{"compound": "WSi2", "system": "[001] step on the (110) surface, C11b structure, unreconstructed, one layer high", "method": "LDA on rescaled PBEsol geometries", "remark": "not checked against measurements; fitted to a few narrow terraces", "inverse-square step repulsion constant A (A/w² contribution to the step energy per length at separation w) [meV Å]": 805}